Computed values

a-SiO$_{2}$ surface, F surface density 4.1 nm⁻², etch step (*O)SiF3 + CF3(g) → *OCF3 + SiF3(g) (CF3• breaking the last Si-O back bond, from the O side; once the site has reacted with 1 HF), bonded neighbors of one Si in the initial state: F (1.56 Å), F (1.56 Å), F (1.57 Å), O (1.60 Å), lateral cell area 1.45 nm² by rev-vdW-DF2//r2SCAN+rVV10 (remark: not checked against measurements; one patch of a glass that a learned potential made; one site of one small amorphous model; the surface is metastable, as it has a lower form) → adsorption energy before reaction (negative if bound) -0.10 eV, reaction energy (from the separated reactants to the separated products) 1.28 eV, reaction energy (from the separated reactants to the adsorbed products, before desorption) 1.53 eV
Ge(110), with one H on each top Ge atom, etch step (*Ge)(*GeH)2GeI + I(g) → (*GeH)2GeI2 + *Ge• (I• breaking the Ge-Ge back bond), 1.36 nm² cell by HSE06-D3(BJ)//r2SCAN+rVV10 with a ωB97M-V cluster correction (remark: not checked against measurements; without the halogen atom's spin-orbit coupling) → adsorption energy before reaction (negative if bound) -0.45 eV, reaction energy (from the separated reactants to the product) -0.48 eV